Calculated properties

crystal  space group  system  functional  result
TaVSn₂  I4mm  -  HISS  density of states N(E) averaged over approximately EF ± 0.2 eV 0.386 states/eV per atom; average vF 3.162 10⁵ m/s
Pd₂AuAl₃  P4/mmm  -  optB88-vdW  density of states N(E) averaged over approximately EF ± 0.2 eV 0.257 states/eV per atom
CaSi₂  P6/mmm  lattice parameters set to BaSi₂ values  TM  density of states N(E) averaged over approximately EF ± 0.2 eV 0.517 states/eV per atom
In₂AgZn  P4mm  -  r²SCAN+SOC  density of states N(E) averaged over approximately EF ± 0.2 eV 0.354 states/eV per atom